Simulation summary

(10-10)-oriented Ag2Cr2TiSe6 surface (No. 162), 10.8 Å thin film
functional: r2SCAN meta-GGA
highest spin magnetic moment among all atomic sites: 3.056 μ_B

Y3Pd3Zn2Cd (No. 38)
functional: GGA-PBEsol
ΔH_f: -0.73 eV/atom

(001)-oriented ordered Ta0.6Nb0.4C surface (No. 71), 15.7 Å thin film
functional: r2SCAN meta-GGA
density of states N(E) averaged over approximately E_F ± 0.2 eV: 0.354 states/eV per atom

Ta3VN4 (P-6m2), (11-20) surface, 4.3 Å film
functional: r2SCAN meta-GGA
mean distance to the closest neighbouring atom: 2.054 Å
height difference between the highest and lowest nuclei in the film: 2.809 Å
minimum interatomic distance: 1.974 Å

(100)-oriented Li2PbGeSe4 surface (No. 121), 6.8 Å thin film
functional: GGA-PBEsol
conduction band minimum below the vacuum level: 4.22 eV

BaRuRhP2 (I-4m2), neutral Ru vacancy, 25-atom cell, from the pure elements
functional: HSE06 hybrid DFT
remark: doubtful: it includes the strain energy of another functional's geometry
formation energy: 2.52 eV

Na2BaMgP2O8 (P-3), Sb substituting for P, 25% Sb
functional: r2SCAN meta-GGA
calculated largest spacing between adjacent energy levels near the Fermi level: 3.903 eV
calculated ε(lowest unoccupied) − ε(highest occupied): 3.903 eV

Ca3IrSn3 (C2/m)
functional: r2SCAN meta-GGA
cell volume per atom: 26.7 Å3/atom

(11-20)-oriented Y2NiZnO6 surface (No. 148), 5.4 Å thin film
functional: HSE06 hybrid DFT
mean distance to the closest neighbouring atom: 1.923 Å
height difference between the highest and lowest nuclei in the film: 4.821 Å
minimum interatomic distance: 1.776 Å

Co2AlGe2 (No. 164), neutral point defect V(Co), 30-atom supercell, referenced to the pure elements
functional: SevenNet-l3i5 (machine-learned potential)
formation energy: 0.53 eV

Ba2WO5 (No. 62), point defect Se(O) (site 3 of 4), 1 out of 20
functional: r2SCAN meta-GGA
lattice parameter a: 7.464 Å
b-axis lattice constant: 5.816 Å
lattice constant c: 12.25 Å
avg. dopant–NN distance: 2.632 Å
relative variation of the volume per atom: 8.307 %

1T-VS2
functional: BEEF-vdW
remark: doubtful: it relaxed to a cell whose proportions differ from the given one's by over 8%
density of states N(E) averaged over approximately E_F ± 0.4 eV: 0.577 states/eV per atom
electron spin polarization in an energy window around E_F: 9.67 %
highest spin magnetic moment among all atomic sites: 0.638 μ_B